Simulation summary

BaLa₈CoSi₆O₂₆ (P3), interstitial Cl atom
functional: r2SCAN+U
partial atomic volume of a single added Cl atom: 16.0 Å3
ΔM_tot of the cell on adding one Cl atom: -1 μB